| compound | symmetry | functional | elastic Debye temperature [K] |
|---|---|---|---|
| ZrHf2Se (zirconium hafnium selenide) | Cmcm | r2SCAN | 283.6 |
| AgCuAl2Se4 | I-42m | PBEsol | 251.1 |
| CsRhSe2 | P-3m1 | PBEsol | 245.8 |
| BaSrAgB2S6 | Cm | PET-OMAD-S (machine-learned potential) | 217.4 |